First-principles data

amorphous Zr65Ni19Ir9W7 / r2SCAN (remark: a learned potential made the glass) / E: 66.793 GPa